Calculated properties

Calculations on the reaction Si-OH + HF → Si-F + H2O of one molecule with one Si-OH bond in a-SiO₂ with OH:Si = 1:6 (Si₃₆O₇₅H₆ cell) (for the bond with the lowest-lying transition state identified) with rev-vdW-DF2 on r2SCAN+rVV10 geometries (remark: barely checked against measurements; the glass is a bond-switching model; probably about 0.2 eV too low, to judge by coupled cluster on molecules) yield a barrier height from the molecule's lowest-energy configuration adjacent to the bond of 0.85 eV.

Calculations on a freestanding (111)-oriented film of cubic HfO₂ (P4̄3m, 5 cation layers thick) (at -3% biaxial strain, bare, held to its symmetry) with LDA on r2SCAN+rVV10 geometries (remark: not checked against measurements) yield a total energy of the uncleaved crystal at matching strain relative to that of undeformed monoclinic bulk (space group P21/c) of 154.0 meV per cation.

Calculations on a Hf atom (bonded to 4 O at 2.08 to 2.24 Å and 1 W at 2.80 Å; 2.5 Å into the orthorhombic Hf0.5Zr0.5O2 from the electrode's outer plane that the polarization points towards) in a stack of W(001)/orthorhombic Hf₀.₅Zr₀.₅O₂/W(001) stack with LAK ΔSCF on r2SCAN geometries (remark: atoms' shifts narrowly missed their lab check; one small model of the interface; a final state screened by an electron from the metal, up to 1 eV under the poorly screened one; the oxide's binding energies are probably too high) yield a Hf 4f BE shift vs. HfF₄(g) (solid from EF, gas from E_vac) of -9.39 eV.

With transition-state theory with Eckart tunneling on r2SCAN-D4//ωB97X-D3(BJ), we obtain for the gas-phase protolysis MoF6 + HN(CH3)2 → Mo(N(CH3)2)F5 + HF (remark: the same calculation in ωB97M-V missed its lab check on rates) a base-10 logarithm of the limiting high-pressure rate constant k∞ in cm³ molecule⁻¹ s⁻¹ at 100 °C of -21.0, a base-10 logarithm of the limiting high-pressure rate constant k∞ in cm³ molecule⁻¹ s⁻¹ at 200 °C of -19.6, a base-10 logarithm of the limiting high-pressure rate constant k∞ in cm³ molecule⁻¹ s⁻¹ at 300 °C of -18.7 and a base-10 logarithm of the limiting high-pressure rate constant k∞ in cm³ molecule⁻¹ s⁻¹ at 400 °C of -18.0.

With DFT (r2SCAN), we obtain for an O atom (bonded to 3 Ga; to 2 Ga without the defect; 2.45 Å from the defect) at an O vacancy holding one H (charge +1; as H on metal; the missing O was bonded to 3 Ga; nearest metals Ga at 1.8 Å, Ga at 2.2 Å, Ga at 2.4 Å, Ga at 3.3 Å and Ga at 3.5 Å) in a-GaZnO (Ga:Zn = 5:1) (remark: not checked against measurements; a learned potential made the glass; without the cell's charged background, about 0.2 eV higher per unit of positive charge; with the core hole its sign may differ) an O 1s binding energy shift in the initial-state approximation, relative to the O mean in the pristine film of -0.01 eV and a change in the atom's initial-state O 1s binding energy on introducing the defect of 0.28 eV.

With HSE06-D3(BJ)//r2SCAN+rVV10 with a CCSD(T) cluster correction, we obtain for the etch step (*Si)3Si(OH) + HCl(g) → (*Si)3SiCl + H2O(g) (HCl replacing OH) on Si(111), with one OH on each top Si atom (1.15 nm² cell) (remark: not checked against measurements) a relative energy of the separated products (separated reactants = 0) of -0.20 eV, an E(adsorbed products) − E(separated reactants) of -0.36 eV and a desorption energy E_des of the volatile product of 0.16 eV.

Calculations on substitutional Sn on the Ga site at a mixed-type threading dislocation with b = a + c in gallium nitride (GaN) (P6₃mc, no. 186) (Burgers vector b = 1/3⟨11-23⟩, ξ ∥ [0001], glide plane (11̄00), most stable core structure found, defect spacing of 10.4 Å along the dislocation line) with dielectric-dependent r2SCAN hybrid on r2SCAN geometries (remark: the same calculation in r2SCAN missed its lab check in Si; may not be converged with the cell's size) yield an Eb to the dislocation (q = +1, Eb > 0 attractive) of 0.93 eV.

With scalar-relativistic r2SCAN, we obtain for an isolated pair of neutral Li and Cs atoms (lowest electronic state found) a relative energy E_rel of the second-lowest vs. the lowest electronic configuration found at 2.8 Å of 0.46 eV and a relative energy E_rel of the second-lowest vs. the lowest electronic configuration found at 3 Å of 0.59 eV.

With optB88-vdW//r2SCAN+rVV10, we obtain for MoOF4 adsorbed on a full inhibitor layer of acetylacetone (enol) (bound by Hacac → C5H7O2* + ½ H2; 3.4 per nm²), less one molecule per cell, on clean TiN (100) facet (supercell area of 1.78 nm²) (remark: not checked against measurements; its electronic state is in doubt) a molecular ΔE_ads (negative for binding) of -3.18 eV.

With DFT (r2SCAN), we obtain for O hopping between interstitial positions in copper dialuminide (CuAl₂) (I4/mcm, no. 140) (at the highest-energy saddle point for 3D diffusion, O coordinated by 2 Al and 2 Cu) a lower O vibrational frequency ħω normal to the jump path in a rigid host lattice of 20 meV and a higher O vibrational frequency ħω normal to the jump path in a rigid host lattice of 97 meV.

Calculations on the reaction CHCH2CH2C* → CCH2CH2C* + H* on Ir(211) with r2SCAN+rVV10//rev-vdW-DF2 (remark: the same calculation in rev-vdW-DF2 missed its lab check) yield a barrier height from the adsorbed reactant to the transition state of 0.25 eV.

With DFT (PBEsol), we obtain for randomly located silicon vacancy defects (V_Si) in molybdenum disilicide (MoSi₂) (I4/mmm, no. 139) (12.2 defects per 100 lattice sites, i.e. 18% of the Si sublattice) (remark: the lattice partly rebuilt itself on relaxing; a cell changed shape, which a film might not allow; not fully relaxed) a typical nearest-neighbor distance d(Mo–Mo) of 3.04 Å, a typical shortest Mo–Si distance for each Mo atom of 2.51 Å and a typical nearest-neighbor distance d(Si–Si) of 2.52 Å.

With DFT (r2SCAN), we obtain for N_O in a-InGaZnO₄ (cooling rate 270 K/ps) (original O coordination: 1 Ga at 1.87 Å, 2 Zn at 2.03 and 2.05 Å, 1 In at 2.26 Å, electron chemical potential at the CBM, referred to half a molecule each of N₂ and O₂) (remark: a learned potential made the glass; not checked against measurements, and a related check on crystals missed; one site in one model) an E_f (q = +1) of 5.24 eV and an E_f (q = -1) of 3.46 eV.

Calculations on the reaction O-H* + RuCpEt(CO)2 → O-Ru(C5H5)(CO)2* + C2H6 (RuCpEt(CO)2 = dicarbonyl(cyclopentadienyl)(ethyl)ruthenium) on amorphous WO₃, OH coverage 4.1 nm⁻² (native WOx model) (supercell area of 1.46 nm²) with optB88-vdW//r2SCAN+rVV10 (remark: r2SCAN+rVV10 missed its lab check on barriers; a lower path may exist; one patch of a glass that a learned potential made) yield an activation barrier from the adsorbed state of 0.74 eV and an apparent barrier (transition state vs. separated reactants) of -0.19 eV.

With r2SCAN+rVV10, we obtain for the Cu(111)/double-layer graphene coincidence interface containing Mn (substituting on the most compressed Cu site, one solute atom per 0.66 nm², matched at 12:13 surface cells, rotated by 16.1°, graphene strained by -1.5% and -1.5%) (remark: not checked against measurements; an idealized interface, with no sites tried inside the graphene) an energy change on moving the solute from a substitutional site in bulk Cu to the segregation site of 0.02 eV.

Calculations on gaseous RuCl2(OH)⁺ (triplet, cation of: dichloro(hydroxo)ruthenium) with PBE0-D3(BJ)//ωB97X-D3(BJ) yield an E_elec(S = 2) − E_elec(S = 1) of 0.25 eV.

With ωB97M-V, we obtain for the gas-phase reaction RhCl(PF3)2 + H2 → RhH(PF3)2 + HCl a magnitude of the imaginary frequency at the transition state of 178 1/cm, an internuclear distance of the partially broken H-H bond in the activated complex of 1.477 Å, a d(Rh-Cl) of the breaking bond in the transition state of 2.485 Å, a length of the incipient Cl-H bond at the first-order saddle point of 1.388 Å and a length of the incipient Rh-H bond at the first-order saddle point of 1.636 Å.

Calculations on a Ga atom (bonded to 4 O; 3.45 Å from the defect) at interstitial H (charge -1; as a hydroxyl; nearest metals Ga at 2.4 Å, Ga at 2.5 Å, Ga at 2.5 Å, Ga at 2.7 Å and In at 3.3 Å) in In-Ga-Zn oxide (amorphous, 1:3:2 metal atomic ratio) with DFT (r2SCAN) (remark: not checked against measurements; a learned potential made the glass; it may ionize in a larger cell; metals trap two of the electrons, and in HSE06 such forms are almost never as stable as charge +1; without the cell's charged background, about 0.2 eV higher per unit of positive charge; with the core hole its sign may differ) yield a Ga 1s binding energy shift in the initial-state approximation, relative to the Ga mean in the pristine film of 0.07 eV and a change in the atom's initial-state Ga 1s binding energy on introducing the defect of 0.04 eV.

With r2SCAN+rVV10, we obtain for the ligand transfer F* + Al(CH3)3 → CH3* + AlF(CH3)2, which hands CH3 to a top Hf atom (originally bonded to 6 F) on amorphous HfF4 (1.39 nm² cell) (remark: this method missed its lab check on barriers; a higher saddle may lie on the way; a lower path may exist; one site of one small amorphous model) an activation energy from the adsorbed state of 0.04 eV, an energy of the transition state relative to the isolated reactants of -1.45 eV, a transition-state energy relative to the adsorbed products of 0.18 eV and a maximum energy climb along the path through desorption, from any state to a later one of 1.85 eV.

Calculations on gaseous Mo(acac)2⁺ (quartet, cation of: bis(acetylacetonato)molybdenum) with r2SCAN-D4//ωB97X-D3(BJ) yield an electronic energy difference E(doublet) − E(quartet) of 0.44 eV.

Calculations on the SnH₂ + I⁺ + 2e⁻ channel in the electron ionization of gas-phase SnH₂I with CCSD(T)//ωB97X-D3(BJ) (remark: not checked against measurements) yield a thermochemical threshold at 0 K of 11.89 eV.

With HSE06 on r2SCAN geometries, we obtain for a Zn atom (bonded to 5 O; to 4 O without the defect; 3.72 Å from the defect) at an O vacancy holding one H (charge +1; as H on metal; the missing O was bonded to 2 In and 1 Zn; nearest metals In at 1.8 Å, Zn at 1.9 Å, In at 2.1 Å, In at 3.3 Å and Zn at 3.4 Å) in In-Ga-Zn oxide (amorphous, 3:1:1 metal atomic ratio) (remark: such values missed their lab check; a learned potential made the glass; includes a lasting rearrangement of the glass) a C_Q(⁶⁷Zn) of -17.6 MHz.

Calculations on Sc-doped, O-deficient tetragonal ZrO₂ (P42/nmc) with Sc on 6.25% of cation sites and compensating vacancies on 1.56% of O sites (epitaxially strained to the (001) plane of the polar phase at -2% biaxial strain, in its own lowest-energy orientation, single Zr₃₀Sc₂O₆₃ SQS) with r2SCAN+rVV10 yield an effective coordination number around Sc of 6.3, an average first-shell bond length of Sc of 2.136 Å, an effective coordination number around Zr of 6.9, an average first-shell bond length of Zr of 2.150 Å, an effective coordination number around O of 3.5 and an average first-shell bond length of O of 2.150 Å.

With ωB97X-D3(BJ), we obtain for the homogeneous gas reaction RuOF₄ + H₂O → Ru(OH)₂F₄ (addition route) (remark: spin-contaminated) a H···O distance for the cleaved bond in the product of 4.32 Å, a Mayer bond order (MBO) of the cleaved H–O bond in the product of 0.00, a r(Ru–O) for the bond formed in the product of 2.07 Å, a Mayer bond order of the product's new ruthenium–oxygen bond of 0.59, a r(H–O) for the bond formed in the product of 0.97 Å and a Mayer bond order of the product's new hydrogen–oxygen bond of 0.92.

With PBE0-D3(BJ)/SMD//B3LYP-D4, we obtain for the aqueous cleavage of the Ge-H bond of GeH(GeH3)2-H (a cluster model of germanium) by water (helped by NH3) (reactants plus 3 explicit H2O, etchant conc. 1 M, direct non-adduct route) (remark: this method missed its lab check) a Gibbs free energy of association of the separated reactants into the reactant complex at 25 °C of 24.6 kJ mol⁻¹, a ΔG‡ vs. separated reactants (Ge–O formation, Ge–H cleavage, H transfer, 25 °C) of 137.4 kJ mol⁻¹ and a ΔG of the product complex vs. separated reactants (25 °C) of 29.1 kJ mol⁻¹.

With HSE06 on r2SCAN geometries, we obtain for a Ga atom (bonded to 4 O at 1.83 to 1.86 Å) in a-InGaO (In:Ga = 2:1) (defect-free, melt-quenched sample 2) (remark: such values missed their lab check; a learned potential made the glass) a gallium-71 quadrupolar coupling C_Q of -12.3 MHz.

Calculations on tricarbonyl(1,3-cyclohexadiene)ruthenium adsorbed on W(110), with half a layer of O in threefold hollows (2×1) (non-dissociative adsorption, θ = 0.88 nm⁻²) with vdW-DF2 (remark: not checked against measurements; a bond of the surface opens) yield an E_ads (negative for stable adsorption) of -0.38 eV.

Calculations on interstitial H (charge 0; as H on metal; nearest metals Zn at 1.8 Å, Zn at 1.9 Å, In at 2.1 Å, Zn at 2.1 Å and In at 3.2 Å) in amorphous In-Ga-Zn oxide (In:Ga:Zn = 5:1:6) with HSE06 on r2SCAN geometries (remark: not checked against measurements; a learned potential made the glass; the structure isn't a minimum in HSE06; this form is never the stable one in HSE06) yield an In, Ga and H hyperfine-induced ESR width (SD of the full spectrum about its centre) of 20.8 mT, a standard deviation σ of the entire In, Ga and H hyperfine pattern in ESR after removing the nucleus with the largest contribution of 15.4 mT and a spin participation ratio (as a fraction of a cell of about 160 atoms) of 0.042.

With r2SCAN+rVV10, we obtain for a C atom (in C9H24N3Zr; bonded to 2 H, N and C; one of 3 alike) of the adsorbed product of the step O-H* + Zr(NEtMe)4 → O-Zr(NEtMe)3* + HNEtMe on ZrO₂(1̄11) (monoclinic, hydroxylated, bridging OH at 4.5 nm⁻²) (at a coverage of 0.75/nm²) (remark: the product may have lower forms) an internuclear distance of the carbon-hydrogen bond of 1.10 Å, an internuclear distance of the carbon-nitrogen bond of 1.47 Å, an internuclear distance of the carbon-carbon bond of 1.52 Å and a height h above the top non-H atom of the adsorbate-free slab of 1.8 Å.

With HSE06 + Boltzmann transport with a constant mean free path, we obtain for Sr3Sn5 (Cmcm) (r2SCAN structure, axes b < a < c) (remark: the same calculation in r2SCAN missed its lab check) a low-field Hall coefficient R0 for H ∥ a at T = 295 K of 2.18 ×10⁻¹⁰ m³/C, an ordinary Hall coefficient for B ∥ b and ωcτ ≪ 1 at 295 K (RH < 0 for electrons) of 0.377 ×10⁻¹⁰ m³/C, an ordinary weak-field Hall coefficient at 295 K with the field along the c axis (negative for electron-like carriers) of 0.844 ×10⁻¹⁰ m³/C and an ordinary Hall coefficient R0 in the weak-field limit at 295 K, averaged over directions (negative for electron-like carriers) of 1.14 ×10⁻¹⁰ m³/C.

Calculations on Si hopping between interstitial positions in zirconium (Zr) (P6₃/mmc, no. 194) with PBEsol on r2SCAN geometries (remark: the same calculation in r2SCAN missed its lab check) yield a highest saddle-point energy relative to the substitutional solute of 1.86 eV.

With PBE0-D3(BJ), we obtain for the gas-phase reaction Ga(NMe2)3 + HF → GaF(NMe2)2 + HNMe2 (remark: not checked against measurements) a heat of reaction at 298 K (ΔH, negative if exothermic) of -59.5 kJ mol⁻¹ and a ΔS_rxn at 298 K and 1 bar of 42 J/(mol K).